Calculated properties

3C-SiC, Nb_C center, charge +1, Nb relaxed off the site, no free-carrier scattering, 1e20 defects/cm³ by HSE06 (partly with r2SCAN force constants) + T-matrix and Boltzmann transport (remark: the same calculation in r2SCAN missed its lab check on dopants that give free carriers; may not be converged in the phonon mesh; from a small supercell, whose images affect the defect strongly) -> lattice thermal conductivity at 300 K (with only the defect's mass change) 219 W/(m K)